DFT results

Compound; Symmetry; System; Functional; Result
tetragonal Ag2MgSiS4; I-42m; -; r²SCAN; calculated least direct gap 2.07 eV
tetragonal Tb2MgGe2; P4/mbm; -; r²SCAN; "shear modulus 61 GPa; Young's modulus 145 GPa"
tetragonal SrWO4; -; carriers: electrons; full matrix elements in PBEsol, on HSE06's bands; electron mobility from full matrix elements 2 cm²/(V s)
monoclinic Sc4Pd2In5; P2/m; -; r²SCAN; bulk modulus 79 GPa